Computed values

Eu(BH4)2 (Pbcn) by r2SCAN => calculated minimum direct energy gap 1.60 eV
RbGeI₂Br (Cm) by HSE06 => calculated minimum direct energy gap 0.96 eV, bandgap calculated with spin–orbit coupling (SOC) 0.87 eV, calculated lowest direct energy gap with spin–orbit effects 0.87 eV
Ba₁₁Nb₆S₂₈ (P1) by HSE06 => calculated minimum direct energy gap 1.34 eV, bandgap calculated with spin–orbit coupling (SOC) 1.24 eV
KY₂MnO₅ (Immm) by HSE06 => calculated minimum direct energy gap 2.50 eV